Computed values

Q: What does DFT (r2SCAN) give for KVO3 (Pbcm)?
A: The shear modulus μ is 11 GPa and the modulus of elasticity in tension is 31 GPa.

Q: What does DFT (r2SCAN) give for Zr<sub>3</sub>Hf<sub>4</sub>N<sub>8</sub> (No. 12)?
A: The shear modulus μ is 172 GPa and the modulus of elasticity in tension is 418 GPa.

Q: What does DFT (r2SCAN) give for Gd<sub>3</sub>NCl<sub>6</sub> (No. 2)?
A: The shear modulus μ is 21 GPa and the modulus of elasticity in tension is 53 GPa.

Q: What does DFT (r2SCAN) give for MoPt2-type Pt<sub>2</sub>W?
A: The shear modulus μ is 148 GPa and the modulus of elasticity in tension is 384 GPa.

Q: What does DFT (r2SCAN) give for Sr<sub>6</sub>BiFeB<sub>6</sub>O<sub>18</sub> (No. 148)?
A: The shear modulus μ is 44 GPa and the modulus of elasticity in tension is 113 GPa.

Q: What does DFT (r2SCAN) give for RhNi<sub>2</sub>Zr (No. 63)?
A: The shear modulus μ is 77 GPa and the modulus of elasticity in tension is 205 GPa.

Task: estimate the DFT (r2SCAN) result for Sr<sub>2</sub>SiO<sub>4</sub> (strontium orthosilicate) (No. 62).
Answer: shear modulus μ 39 GPa and modulus of elasticity in tension 102 GPa

Task: estimate the DFT (r2SCAN) result for In<sub>2</sub>O<sub>5</sub>P (No. 2).
Answer: shear modulus μ 52 GPa and modulus of elasticity in tension 133 GPa